According to r2SCAN, Mg4RbSb3 (space group P4/mmm) (external pressure of 2 GPa) has a frequency of the lowest Γ-point optical mode (negative values denote imaginary frequencies) of 56.41 cm⁻¹.